Within r2SCAN+rVV10, a surface O atom (bonded to 4 La; 0.8 Å below the adsorbate-free surface's top heavy atom) beside reacted HF (split into F (on La) and H (on O)) on bare (0001)-oriented slab of hexagonal La2O3 (surface coverage 0.83 nm⁻²) (remark: other products may be lower) is found to have an O-La bond length (min) of 2.30 Å and a longest O–La bond of 2.67 Å.